Calculated properties

Crystal & Theory & Remark & Result \\
\hline
tetragonal AgInS2(101)/tetragonal MgGeP2(101) interface & hybrid DFT (HSE06) & this method missed its lab check & valence band step from MgGeP2 to AgInS2 0.04 eV; conduction band step from MgGeP2 to AgInS2 -0.58 eV \\
cubic LaAlO3(100)/hexagonal GaN(11-20) interface & r2SCAN+rVV10 with HSE06 band edges & - & valence band step from GaN to LaAlO3 -1.98 eV; conduction band step from GaN to LaAlO3 -0.32 eV \\